Task: estimate the HSE06 result for NH<sub>4</sub>HS<sub>2</sub>O<sub>7</sub> in No. 14.
Answer: calculated least direct gap 7.60 eV and calculated band gap with spin-orbit coupling 7.60 eV